three-coordinated Si defect (2 × Si, 1 × O neighbors) near the interface of Si(001) with a SiO2/HfO2 stack, SiO2 next to the Si, 0.6 Å beneath the top (001) surface of Si in contact with SiO2, interface 1 by r2SCAN (remark: one site in one model; shallow levels aren't counted) => stable charge with the Fermi level at the VBM of Si 1 e, stable charge with the Fermi level at the CBM of Si 0.00 e